First-principles data

Q: What does BEEF-vdW give for a hafnium-for-copper substitution (Hf_{Cu}) in cubic copper nitride (1 of 24 replaced) (remark: doubtful)?
A: The substitution energy E_sub is 0.1 eV.

Q: What does r2SCAN+D3(BJ) give for a cadmium-for-gallium substitution (Cd_{Ga}) in Ti₃Zn₂Ga in C2/m (1 of 6 replaced)?
A: The substitution energy E_sub is 1.4 eV.

Q: What does r2SCAN+D4 give for Na substituting for Rb (9-fold site) in RbBr4 in P1 (1 in 6) (remark: doubtful: it includes the strain energy of another functional's geometry)?
A: The substitution energy E_sub is 0.9 eV.

Task: estimate the HSE06 result for a zinc-for-gallium substitution (Zn_{Ga}) in sodium hexafluorogallate (Na₃GaF₆) in R3̄ (1 of 4 replaced) (remark: doubtful: it includes the strain energy of another functional's geometry).
Answer: substitution energy E_sub 5.1 eV

Q: What does PET-OMat-S (machine-learned potential) give for Si substituting for Al (next to 6 Al, 2 Ir and 5 Pd) in IrPd3Al4 in R3 (1 in 16)?
A: The substitution energy E_sub is 0.4 eV.

Q: What does SevenNet-0 (machine-learned potential) give for a ruthenium-for-cobalt substitution (Ru_{Co}) (site 2 of 2) in Hf₃Zr₃Co₄Si₆ in Amm2 (1 of 12 replaced)?
A: The substitution energy E_sub is -0.1 eV.

Task: estimate the MS-PBEl result for In substituting for Ga in SrCaPdGa in C2 (1 in 7) (remark: doubtful: it includes the strain energy of another functional's geometry).
Answer: substitution energy E_sub 0.1 eV

Task: estimate the WC result for a lead-for-sodium substitution (Pb_{Na}) (site 1 of 2) in weberite Na₂NiGaF₇ (1 of 8 replaced) (remark: not the ground state; doubtful: it includes the strain energy of another functional's geometry).
Answer: substitution energy E_sub 3.0 eV

Q: What does r²SCAN give for Pt substituting for Mg in MgMoN2 in P63/mmc (1 in 8)?
A: The substitution energy E_sub is 6.7 eV.

Task: estimate the PBEsol result for an iron-for-nickel substitution (Fe_{Ni}) in Rb₂Co₂NiS₄ in Fmmm (1 of 4 replaced).
Answer: substitution energy E_sub 0.2 eV

Task: estimate the PBEsol result for a gold-for-titanium substitution (Au_{Ti}) (site 2 of 2) in D024 TiPd₃ in P6₃/mmc (1 of 12 replaced) (remark: doubtful).
Answer: substitution energy E_sub 1.8 eV

Q: What does PBEsol give for Pd substituting for Pt in ScPtGe in Pnma (1 in 8)?
A: The substitution energy E_sub is 0.4 eV.

Q: What does LDA give for a lead-for-tin substitution (Pb_{Sn}) in K₂TiSnO₆ in P4mm (1 of 4 replaced) (remark: doubtful: it includes the strain energy of another functional's geometry)?
A: The substitution energy E_sub is 2.5 eV.

Q: What does r²SCAN give for Pt substituting for Pd (site 2 of 4) in Pd9Ni2Te in P4/mmm (1 in 18) (remark: doubtful: the cells may be in different spin or electronic states, so their differences needn't come from the stated change)?
A: The substitution energy E_sub is -0.5 eV.

Task: estimate the r²SCAN result for an antimony-for-arsenic substitution (Sb_{As}) in Y₂ScAs₂ in P4/mbm (1 of 12 replaced).
Answer: substitution energy E_sub 1.0 eV

Q: What does PBEsol give for a nickel-for-palladium substitution (Ni_{Pd}) (6-fold site) in LuPdAl in P31m (1 of 9 replaced)?
A: The substitution energy E_sub is 0.7 eV.

Task: estimate the BLYP result for a germanium-for-cobalt substitution (Ge_{Co}) in Co₂AlSi₂ in P3̄m1 (1 of 12 replaced) (remark: doubtful: it includes the strain energy of another functional's geometry).
Answer: substitution energy E_sub 3.5 eV

Task: estimate the SCAN result for a carbon-for-germanium substitution (C_{Ge}) (site 8 of 8) in Sn₃Ge₈Si in Cm (1 of 24 replaced) (remark: doubtful: it includes the strain energy of another functional's geometry).
Answer: substitution energy E_sub 3.0 eV

Task: estimate the SevenNet-0 (machine-learned potential) result for an indium-for-zinc substitution (In_{Zn}) in zinc diarsenide (ZnAs₂) in P4₃2₁2 (1 of 16 replaced).
Answer: substitution energy E_sub 0.2 eV

Q: What does AM05 give for a gallium-for-tin substitution (Ga_{Sn}) (site 2 of 2) in MgSn₃ in I4/mmm (1 of 24 replaced) (remark: doubtful: it includes the strain energy of another functional's geometry)?
A: The substitution energy E_sub is 0.0 eV.

Task: estimate the PBEsol result for a tin-for-gallium substitution (Sn_{Ga}) in La₂Ni₃Ga₂ in P2₁/m (1 of 8 replaced).
Answer: substitution energy E_sub 0.1 eV

Task: estimate the HSE06 result for an arsenic-for-phosphorus substitution (As_{P}) in silver phosphate (Ag₃PO₄) in R3c (1 of 8 replaced) (remark: doubtful: it includes the strain energy of another functional's geometry).
Answer: substitution energy E_sub 3.8 eV

Q: What does BLYP give for a silver-for-silicon substitution (Ag_{Si}) in CaF2-type nickel disilicide (1 of 16 replaced) (remark: doubtful: it includes the strain energy of another functional's geometry)?
A: The substitution energy E_sub is 0.5 eV.

Q: What does PBEsol give for a cadmium-for-strontium substitution (Cd_{Sr}) in tetragonal SrCuO₂ (1 of 8 replaced)?
A: The substitution energy E_sub is 4.3 eV.

Q: What does PBEsol give for an indium-for-mercury substitution (In_{Hg}) (site 2 of 2) in CuHgSeBr in Pmma (1 of 8 replaced)?
A: The substitution energy E_sub is 0.2 eV.

Q: What does r2SCAN+rVV10 give for a tellurium-for-bismuth substitution (Te_{Bi}) in RbMgBi in P4/nmm (1 of 8 replaced) (remark: doubtful: it includes the strain energy of another functional's geometry)?
A: The substitution energy E_sub is -0.1 eV.

Q: What does r²SCAN give for a scandium-for-tantalum substitution (Sc_{Ta}) (site 1 of 2) in TiTa₂NbC₄ in P4mm (1 of 8 replaced) (remark: doubtful)?
A: The substitution energy E_sub is -0.7 eV.

Q: What does SCAN+rVV10 give for an iron-for-copper substitution (Fe_{Cu}) in Mg₂NiCu in Fm3̄m (1 of 8 replaced) (remark: doubtful: it includes the strain energy of another functional's geometry)?
A: The substitution energy E_sub is 1.2 eV.

Task: estimate the r²SCAN result for a rhenium-for-molybdenum substitution (Re_{Mo}) in Zr₆MoAg in C2/m (1 of 4 replaced).
Answer: substitution energy E_sub -0.7 eV

Q: What does r²SCAN give for a lead-for-indium substitution (Pb_{In}) (next to 1 As and 3 Sb) in InAlAsSb in P3m1 (1 of 8 replaced)?
A: The substitution energy E_sub is 1.3 eV.

Task: estimate the AM05 result for Pb substituting for Na (next to 4 As, 5 Na and 3 Tl) in Na2TlAs in P21/m (1 in 24) (remark: doubtful: it includes the strain energy of another functional's geometry).
Answer: substitution energy E_sub 0.9 eV

Task: estimate the r²SCAN result for Hf substituting for Nb in Ta5NbC6 in P-3m1 (1 in 4).
Answer: substitution energy E_sub -1.0 eV